First-principles data

gas-phase InCl3 + SiH3 abstraction product complex before separation into InCl2 and SiH3Cl, in the doublet electronic state
functional: PW6B95-D3(BJ)//ωB97X-D3(BJ)
remark: not checked against measurements
enthalpy at 298 K relative to the separated reactants: -129.9 kJ/mol